Computed values

harmonic phonons in HSE06 (as a correction to r2SCAN's) gives Li3NbO4 (space group Pmn21) (element: Li) a HSE06-calculated single-axis √⟨u²⟩ of Li at T = 0 K of 0.082 Å and a HSE06-calculated single-axis √⟨u²⟩ of Li at T = 298 K of 0.112 Å.